Computed values

Crystal & Symmetry & Method & Formation energy per atom [eV per atom] \\
\hline
LaGaN$_2$ & P2$_1$/c, no. 14 & r²SCAN & -1.0 \\
Nb$_8$C$_7$ & Fm$\bar{3}$m, no. 225 & r²SCAN & -0.6 \\